Calculated properties

A random distribution of interstitial boron in tetragonal CuAl2 (copper dialuminide) (space group I4/mcm) (defect-to-lattice-site ratio 2.9:100) was studied in DFT (PBEsol) (remark: the interstitials may not be on their most stable site), where its typical B–B NN distance equals 4.36 Å, its typical separation of B from its nearest Cu neighbour equals 2.31 Å, its typical separation of B from its nearest Al neighbour equals 2.08 Å, its typical Cu–Cu NN distance equals 2.42 Å, its typical separation of Cu from its nearest Al neighbour equals 2.52 Å and its typical Al–Al NN distance equals 2.71 Å.